Simulation summary

formula & case & method & remark & result \\
\hline
clean hexagonal La$_{2}$O$_{3}$(0001) slab & ordered monolayer of the amine C6H7N (R-NH2 → RNH2*, R = phenyl) & BEEF-vdW on rev-vdW-DF2 geometries & not checked against measurements; a small difference, which magnifies errors & incremental reaction energy per added molecule (2.99 → 3.74 nm⁻², negative if exothermic) -0.6 eV; incremental reaction energy per added molecule (3.74 → 4.99 nm⁻², negative if exothermic) 0.4 eV \\
pristine (100) face of ZrN & ordered monolayer of the phosphonic acid C4H11O3P (R-PO(OH)2 → RPO3H* + ½ H2, R = butyl) & optB88-vdW on rev-vdW-DF2 geometries & not checked against measurements; a small difference, which magnifies errors & incremental reaction energy per added molecule (3.18 → 3.82 nm⁻², negative if exothermic) -4.3 eV; incremental reaction energy per added molecule (3.82 → 4.77 nm⁻², negative if exothermic) -4.6 eV \\
pristine (10$\bar{1}$0) face of AlN & ordered monolayer of the phosphonic acid C11H26NO3P (R-PO(OH)2 → RPO3H* + H*, R = 11-aminoundecyl, H* on a surface anion) & r²SCAN+rVV10 on rev-vdW-DF2 geometries & not checked against measurements; a small difference, which magnifies errors; at one density or more, protons moved, so the layer isn't quite the equation's product & incremental reaction energy per added molecule (2.59 → 3.24 nm⁻², negative if exothermic) -8.1 eV \\
bare NiAl(110) & ordered monolayer of the phosphonic acid C11H26NO3P (R-PO(OH)2 → RPO3H* + ½ H2, R = 11-aminoundecyl) & BEEF-vdW on rev-vdW-DF2 geometries & not checked against measurements; a small difference, which magnifies errors & incremental reaction energy per added molecule (3.46 → 4.33 nm⁻², negative if exothermic) -3.1 eV \\
bare α-Al2O3(1-102) & ordered monolayer of the amine C12H27N (R-NH2 → RNH2*, R = dodecyl) & r²SCAN+rVV10 on rev-vdW-DF2 geometries & not checked against measurements; a small difference, which magnifies errors & incremental reaction energy per added molecule (2.74 → 4.11 nm⁻², negative if exothermic) -3.0 eV \\
bare (100)-oriented copper surface & ordered monolayer of the alcohol C12H26O (R-OH → RO* + ½ H2, R = dodecyl) & rev-vdW-DF2 & not checked against measurements; a small difference, which magnifies errors & incremental reaction energy per added molecule (3.94 → 4.51 nm⁻², negative if exothermic) -1.7 eV; incremental reaction energy per added molecule (4.51 → 5.26 nm⁻², negative if exothermic) -1.2 eV \\
bare β-Ga$_{2}$O$_{3}$(010) & ordered monolayer of the alcohol C18H38O (R-OH → RO* + H*, R = octadecyl, H* on a surface anion) & r²SCAN+rVV10 on rev-vdW-DF2 geometries & not checked against measurements; the uncoated surface has a lower, rebuilt form; a small difference, which magnifies errors & incremental reaction energy per added molecule (2.91 → 4.37 nm⁻², negative if exothermic) -3.1 eV \\